Simulation summary

According to DFT-r2SCAN, K2NbSi6O15 (space group P-1) has a 3p-projected electron count per K site in the occupied bands of 6.0, a potassium 3p band centre (filled states only, valence band top at zero) of -14.92 eV, a 4d-projected electron count per Nb site in the occupied bands of 2.8, a niobium 4d band centre (filled states only, valence band top at zero) of -5.12 eV, a 3p-projected electron count per Si site in the occupied bands of 0.9 and a silicon 3p band centre (filled states only, valence band top at zero) of -8.31 eV.
At the DFT-r2SCAN level, monoclinic Li4PbSnO6 (space group C2) shows a 6s-projected electron count per Pb site in the occupied bands of 0.9, a lead 6s band centre (filled states only, valence band top at zero) of -6.67 eV, a 6p-projected electron count per Pb site in the occupied bands of 0.9, a lead 6p band centre (filled states only, valence band top at zero) of -3.09 eV, a 5s-projected electron count per Sn site in the occupied bands of 0.7 and a tin 5s band centre (filled states only, valence band top at zero) of -5.52 eV.
According to DFT-r2SCAN, tetragonal AgCuGa2Se4 (space group I-4) has a 4d-projected electron count per Ag site in the occupied bands of 9.8, a silver 4d band centre (filled states only, valence band top at zero) of -3.59 eV, a 3d-projected electron count per Cu site in the occupied bands of 9.8, a copper 3d band centre (filled states only, valence band top at zero) of -1.58 eV, a 4s-projected electron count per Ga site in the occupied bands of 1.1 and a gallium 4s band centre (filled states only, valence band top at zero) of -7.75 eV.
According to DFT-r2SCAN, tetragonal Zr12AgIn3 (space group P4/mmm) has a 4d-projected electron count per Zr site in the occupied bands of 3.1, a band center ε_4d − EF of occupied Zr states of -1.36 eV, a 4d-projected electron count per Ag site in the occupied bands of 9.7, a band center ε_4d − EF of occupied Ag states of -4.91 eV, a 5s-projected electron count per In site in the occupied bands of 1.1 and a band center ε_5s − EF of occupied In states of -6.26 eV.
At the DFT-r2SCAN level, Sc4Pd3Ga (space group R-3m) shows a 3d-projected electron count per Sc site in the occupied bands of 1.7, a band center ε_3d − EF of occupied Sc states of -2.29 eV, a 4d-projected electron count per Pd site in the occupied bands of 9.3, a band center ε_4d − EF of occupied Pd states of -3.64 eV, a 4s-projected electron count per Ga site in the occupied bands of 1.3 and a band center ε_4s − EF of occupied Ga states of -6.50 eV.
According to r2SCAN+rVV10, monoclinic Ba3Ag2As4 (space group C2/m) has a 5p-projected electron count per Ba site in the occupied bands of 6.0, a band center ε_5p − EF of occupied Ba states of -13.57 eV, a 4d-projected electron count per Ag site in the occupied bands of 9.8, a band center ε_4d − EF of occupied Ag states of -5.07 eV, a 4s-projected electron count per As site in the occupied bands of 1.8 and a band center ε_4s − EF of occupied As states of -10.52 eV.
According to DFT-r2SCAN, tetragonal MgIr4Sn6 (space group I-42m) has a 5d-projected electron count per Ir site in the occupied bands of 8.2, a band center ε_5d − EF of occupied Ir states of -3.31 eV, a 5s-projected electron count per Sn site in the occupied bands of 1.4, a band center ε_5s − EF of occupied Sn states of -8.17 eV, a 5p-projected electron count per Sn site in the occupied bands of 2.6 and a band center ε_5p − EF of occupied Sn states of -3.99 eV.
According to DFT-r2SCAN, orthorhombic Zr3B4 (space group Immm) has a 4d-projected electron count per Zr site in the occupied bands of 2.9, a band center ε_4d − EF of occupied Zr states of -2.29 eV, a 2p-projected electron count per B site in the occupied bands of 2.5 and a band center ε_2p − EF of occupied B states of -3.59 eV.